Simulation summary

Task: estimate the LDA result for Ba3OS2 (P-3m1, No. 164) (P3m1 order with 17% unlike pairs) (remark: doubtful: it includes the strain energy of another functional's geometry).
Answer: total energy with respect to the P-3m1 configuration with 33% unlike-atom pairs -0.747 meV per atom